Computed values

formula  space group  method  calculated band gap [eV]
ordered Mg0.25Zn0.75Se  No. 215  HSE06  2.64